added K atom in a-Ru50Ti50, relaxed from the largest voids, site-averaged by r²SCAN (remark: not checked against measurements; a learned potential made the glass; the glass settled further at some sites) => heat of solution relative to bulk K 4.19 eV, E_sol(TS) of the lowest-barrier hop, ref. bulk K 5.23 eV
aqueous Si-N acid hydrolysis of Si(NH2)2(OH)-NHSiH3 (SiN cluster model) with H3O⁺, with 2 extra explicit water molecules and 1 M etchant, via an associative route other than the lowest route identified by r2SCAN-D4/SMD//B3LYP-D4 (remark: this method missed its lab check; the vibrations don't confirm a saddle; ωB97M-V's Si-N barriers are far below those from measured etch rates) => activation free energy at 25 °C (largest rise from the reactants or any earlier minimum) 65.9 kJ mol⁻¹
unsupported (001) nanosheet comprising 6 cationic layers of orthorhombic Pca21-ZrO2, P ∥ c, 1×2 cell, 1 O²⁻ moved (P− face → P+ face) per 53 Å² by r2SCAN+rVV10 (remark: not checked against measurements; it may have no barrier to the lower form; only metastable) => deviation of the cation interplanar spacing d_2,3 from its bulk value (planes indexed from the surface with positive polarization charge) -1.4 %, deviation of the cation interplanar spacing d_4,5 from its bulk value (planes indexed from the surface with positive polarization charge) 0.3 %, deviation of the cation interplanar spacing d_5,6 from its bulk value (planes indexed from the surface with positive polarization charge) 7.0 %
diamond cubic Si in Fd-3m, Au on Si's site next to interstitial vanadium (V, which isn't a vacancy), net spin 1 μB at charge +1 and 2 μB at charge 0 by DD-r2SCAN (remark: may be a broken-symmetry spin state; such barriers missed their lab check, and real ones can be far lower) => Marcus barrier for valence-band hole capture by the 0 charge state 0.24 eV
GaSb (F-43m) with Mg on 6.25% of the Ga sites (1.1×10²¹ cm⁻³), periodic array of neutral dopants, at the undoped r2SCAN+rVV10 lattice, no spin-orbit coupling by HSE06 on r2SCAN geometries (remark: not checked against measurements) => position of the L conduction-band minimum relative to Ec before doping 0.178 eV, L-valley energy shift with respect to the CB edge due to doping -0.039 eV, height of the valley at 0.81 of the Γ-to-X distance above the bottom of the conduction band in the pure host 0.527 eV, doping-induced shift of the conduction band valley at 0.81 of the way from Γ to X relative to the band edge -0.063 eV
polar orthorhombic hafnia in Pca2_1, Sr_{Hf} defect, charge -1, spin 1/2, about C1 symmetry, nucleus: Hf with 7 O at 2.04 to 2.25 Å, 3.11 Å from the atom with the most spin by HSE06 (remark: this charge is never the stable one; the electron may be partly the host's own; the isotropic part lacks core polarization) => ¹⁷⁷Hf Fermi contact hyperfine interaction -6.06 MHz, ¹⁷⁷Hf anisotropic hyperfine parameter b (A∥ = a + 2b) -0.26 MHz
unpassivated GaN(10-10) surface, etch step F2(g) → 2 F (each on 1 Ga) (F2 breaking its F-F bond), in-plane cell area of 0.99 nm² by r2SCAN+rVV10 => highest occupied level of the slab relative to the vacuum level before reaction -5.88 eV, slab LUMO energy vs. vacuum before the reaction step -3.96 eV, outward dipole moment of the cell with the products adsorbed, relative to the unreacted surface -0.65 e Å
bare (111) slab of bixbyite-phase In2O3, surface In atom (bonded to 5 O, and to F of the adsorbate; 0.9 Å below the adsorbate-free surface's top heavy atom; one of 2 alike) beside reacted SiF4 (split into F3Si (on O) and F (on In)), adsorbed at an areal density of 0.56/nm² by PBEsol ΔSCF on r2SCAN+rVV10 geometries (remark: its lab check passed, but had no case like this; its calibration, in a metal, may not carry over; other products may be lower) => In 3d5/2 BE (vs. E_vac of the adsorbate-free surface, one-point calibration to experiment) 449.58 eV